Calculated properties

harmonic transition-state theory on RPBE//rev-vdW-DF2 run on dissociation of adsorbed SiH₃CH₃ into adsorbed SiH₂CH₃ and H on CH₃-precovered Ni/Si-terminated NiSi(111) (5.2 CH₃/nm²), surface cell area 1.16 nm² (remark: DFT didn't follow the whole path) finished: log₁₀(k_−1/s⁻¹), reverse step, per site with θ = 1 for each reacting adsorbate, T = 300 °C = 8.4
harmonic transition-state theory on r²SCAN+rVV10//rev-vdW-DF2 run on reaction Ir(cyclo[CCH2CH2CHCHCH2CH2CH])(MeCp)* → Ir(MeCp)* + cyclo[CCH2CH2CHCHCH2CH2CH]* on Ir(111) precovered with 3.7 N per nm², surface cell area 1.61 nm² (remark: the same calculation in rev-vdW-DF2 missed its lab check on clean surfaces' barriers; DFT didn't follow the whole path) finished: log₁₀(k_−1/s⁻¹), reverse step, per site with θ = 1 for each reacting adsorbate, T = 300 °C = -7.4
harmonic transition-state theory on optB88-vdW//rev-vdW-DF2 run on reaction Rh(cyclo[CCH2CH2CHCHCH2CH2CH])(acac)* → Rh(acac)* + cyclo[CCH2CH2CHCHCH2CH2CH]* on Rh(211), acac: acetylacetonate (remark: the same calculation in rev-vdW-DF2 missed its lab check on barriers) finished: log₁₀(k_−1/s⁻¹), reverse step, per site with θ = 1 for each reacting adsorbate, T = 300 °C = 9.0
harmonic transition-state theory on rev-vdW-DF2 run on reaction Ru(EtCp)2* + O* → Ru(cyclo[C(CH2CH2)CHCHCHCH])(EtCp)* + OH* on Ru(10-11) (remark: this method missed its lab check on barriers; an adsorbate's ring lies on the surface, and has nearly left its metal) finished: log₁₀(k_−1/s⁻¹), reverse step, per site with θ = 1 for each reacting adsorbate, T = 300 °C = -17.5
harmonic transition-state theory on rev-vdW-DF2 run on formation of CH₃* and SiI₃* from SiI₃CH₃* on (021)-oriented C49-TiSi₂ with silicon termination (axis convention a < c < b) (remark: this method missed its lab check on barriers; the surface itself rearranges; an adsorbate has partly split; a lower path, on which other bonds change too, may exist; only an estimate, as no saddle converged) finished: log₁₀(k_−1/s⁻¹), reverse step, per site with θ = 1 for each reacting adsorbate, T = 300 °C = -2.5
harmonic transition-state theory on r²SCAN+rVV10//rev-vdW-DF2 run on reaction CH3* → CH2* + H* on Al-terminated Al3Ti(110) precovered with 8.6 CH3 per nm², surface cell area 1.4 nm² (remark: the same calculation in rev-vdW-DF2 missed its lab check on clean surfaces' barriers; the surface itself rearranges; the layer rearranges into a lower form than its reference; an adsorbed state may be short-lived; the layer has a lower arrangement that the search missed; the layer is metastable; only an estimate, as no saddle converged; may be too fast, as any rise to the separated fragments isn't counted) finished: log₁₀(k_−1/s⁻¹), reverse step, per site with θ = 1 for each reacting adsorbate, T = 300 °C = 1.4
harmonic transition-state theory on RPBE//rev-vdW-DF2 run on CH₃CHCH₂(ads) → CH₂CHCH₂(ads) + H(ads) on Si-terminated IrSi(011), axes b < a < c, at an Cl precoverage of 5.1 nm⁻², surface cell area 1.57 nm² (remark: the layer rearranges into a higher form than its reference, and a lower one may exist) finished: log₁₀(k_−1/s⁻¹), reverse step, per site with θ = 1 for each reacting adsorbate, T = 300 °C = 10.2
harmonic transition-state theory on r²SCAN+rVV10//rev-vdW-DF2 run on reaction Ti(NH3)CpCl3* → Ti(HCl)(NH2)CpCl2* on N/Ti-terminated TiN(100) (remark: the same calculation in rev-vdW-DF2 missed its lab check on barriers; the path's real top is probably higher; probably too high; only an estimate, as no saddle converged) finished: log10 of the reverse rate constant in s⁻¹ at 300 °C = -0.1